r2SCAN meta-GGA predicts that the tetragonal Ta4VMo(110) surface (P4/mmm, No. 123) (slab thickness = 9.0 Å) has a mean distance to the closest neighbouring atom of 2.650 Å, a slab thickness between the outermost nuclei of 6.738 Å and a smallest interatomic separation of 2.599 Å.

HSE06 hybrid DFT gives the (10-10) surface of Cs3ClBr2 (P-3m1) (4.3 Å film) a mean distance to the closest neighbouring atom of 3.332 Å, a slab thickness between the outermost nuclei of 3.520 Å and a smallest interatomic separation of 3.273 Å.

r2SCAN meta-GGA gives the tetragonal TaPt(101) surface (P4/mmm, No. 123) (slab thickness = 18.4 Å) a mean distance to the closest neighbouring atom of 2.779 Å, a slab thickness between the outermost nuclei of 16.15 Å and a smallest interatomic separation of 2.740 Å.

r2SCAN meta-GGA gives the rhombohedral Pt3Cu4(11-20) surface (R3m, No. 160) (slab thickness = 5.3 Å) a mean distance to the closest neighbouring atom of 2.496 Å, a slab thickness between the outermost nuclei of 4.051 Å and a smallest interatomic separation of 2.412 Å.

r2SCAN meta-GGA gives the monoclinic BaAs3(010) surface (P2_1/c, No. 14) (slab thickness = 3.9 Å) a mean distance to the closest neighbouring atom of 2.653 Å, a slab thickness between the outermost nuclei of 4.129 Å and a smallest interatomic separation of 2.394 Å.

r2SCAN meta-GGA gives the trigonal PdNiSn2(10-10) surface (P-3m1, No. 164) (slab thickness = 13.9 Å) a mean distance to the closest neighbouring atom of 2.588 Å, a slab thickness between the outermost nuclei of 12.32 Å and a smallest interatomic separation of 2.540 Å.

r2SCAN meta-GGA predicts that the tetragonal Ti3Cu(110) surface (P4/mmm, No. 123) (slab thickness = 8.1 Å) has a mean distance to the closest neighbouring atom of 2.616 Å, a slab thickness between the outermost nuclei of 6.016 Å and a smallest interatomic separation of 2.561 Å.

r2SCAN meta-GGA gives the cubic Fr2WBr6(111) surface (Fm-3m, No. 225) (slab thickness = 18.5 Å) a mean distance to the closest neighbouring atom of 2.827 Å, a slab thickness between the outermost nuclei of 15.58 Å and a smallest interatomic separation of 2.535 Å.

GGA-PBEsol predicts that a (001)-oriented film of NbNi3 (approx. thickness 14 Å, Sn instead of the outermost Nb) has a mean distance to the closest neighbouring atom of 2.477 Å, a vertical distance between the top and bottom atoms of 12.29 Å and a nearest-neighbor distance between a substituted site and the rest of the film of 2.550 Å.

r2SCAN meta-GGA gives the tetragonal Ni8Te(001) surface (I4/mmm, No. 139) (slab thickness = 5.4 Å) a mean distance to the closest neighbouring atom of 2.420 Å, a slab thickness between the outermost nuclei of 4.511 Å and a smallest interatomic separation of 2.377 Å.

r2SCAN meta-GGA gives the orthorhombic HfSn2GeO8(010) surface (Immm, No. 71) (slab thickness = 10.0 Å) a mean distance to the closest neighbouring atom of 1.961 Å, a slab thickness between the outermost nuclei of 9.065 Å and a smallest interatomic separation of 1.808 Å.

r2SCAN meta-GGA gives the orthorhombic TaNbNi(100) surface (Fddd, No. 70) (slab thickness = 7.5 Å) a mean distance to the closest neighbouring atom of 2.506 Å, a slab thickness between the outermost nuclei of 6.263 Å and a smallest interatomic separation of 2.416 Å.

r2SCAN meta-GGA gives the (100) surface of Pt2AuGa2 (P4/mbm) (7.4 Å film) a mean distance to the closest neighbouring atom of 2.569 Å, a slab thickness between the outermost nuclei of 5.907 Å and a smallest interatomic separation of 2.511 Å.

GGA-PBEsol gives a (001) film of RbNaMgO2 (about 9 Å thick (on the ordered crystal's own axes), with Tl for the outermost Rb) a mean distance to the closest neighbouring atom of 2.133 Å, a vertical distance between the top and bottom atoms of 8.479 Å and a nearest-neighbor distance between a substituted site and the rest of the film of 2.257 Å.

HSE06 hybrid DFT predicts that the monoclinic SrZn2F6(010) surface (C2/m, No. 12) (slab thickness = 8.0 Å) has a mean distance to the closest neighbouring atom of 2.017 Å, a slab thickness between the outermost nuclei of 6.415 Å and a smallest interatomic separation of 1.860 Å.

r2SCAN meta-GGA gives the tetragonal RuPtNi2Al2(110) surface (P4mm, No. 99) (slab thickness = 5.9 Å) a mean distance to the closest neighbouring atom of 2.448 Å, a slab thickness between the outermost nuclei of 4.301 Å and a smallest interatomic separation of 2.323 Å.

r2SCAN meta-GGA gives the (10-11) surface of YCr6Ge6 (P6/mmm) (11.6 Å film) a mean distance to the closest neighbouring atom of 2.477 Å, a slab thickness between the outermost nuclei of 10.68 Å and a smallest interatomic separation of 2.295 Å.

r2SCAN meta-GGA predicts that the (110) surface of SrCa3Zn2 (P4/mmm) (10.5 Å film) has a mean distance to the closest neighbouring atom of 3.226 Å, a slab thickness between the outermost nuclei of 9.168 Å and a smallest interatomic separation of 3.042 Å.

GGA-PBEsol gives a (11-20)-oriented film of SrCu3 (approx. thickness 10 Å, Zn instead of the outermost Cu) a mean distance to the closest neighbouring atom of 2.584 Å, a vertical distance between the top and bottom atoms of 8.611 Å and a nearest-neighbor distance between a substituted site and the rest of the film of 2.448 Å.

GGA-PBEsol predicts that a (10-10)-oriented film of Sr2NiCu (slab thickness of about 7 Å, indexed in the ordered cell, Cu atoms nearest the surface replaced with Ag) has a mean distance to the closest neighbouring atom of 2.680 Å, a vertical distance between the top and bottom atoms of 6.522 Å and a nearest-neighbor distance between a substituted site and the rest of the film of 2.547 Å.

GGA-PBEsol gives the (11-20) surface of Ca2Au2AsSb (P3m1) (6.8 Å film) a mean distance to the closest neighbouring atom of 2.712 Å, a slab thickness between the outermost nuclei of 5.655 Å and a smallest interatomic separation of 2.463 Å.

HSE06 hybrid DFT gives the rock-salt potassium bromide(001) surface (Fm-3m, No. 225) (slab thickness = 9.8 Å) a mean distance to the closest neighbouring atom of 3.310 Å, a slab thickness between the outermost nuclei of 6.691 Å and a smallest interatomic separation of 3.287 Å.

r2SCAN meta-GGA gives the (001) surface of FeAuZn (P4/nmm) (9.5 Å film) a mean distance to the closest neighbouring atom of 2.556 Å, a slab thickness between the outermost nuclei of 7.110 Å and a smallest interatomic separation of 2.427 Å.

r2SCAN meta-GGA gives the tetragonal Y4Al2O(100) surface (I4/mmm, No. 139) (slab thickness = 6.8 Å) a mean distance to the closest neighbouring atom of 2.647 Å, a slab thickness between the outermost nuclei of 4.955 Å and a smallest interatomic separation of 2.280 Å.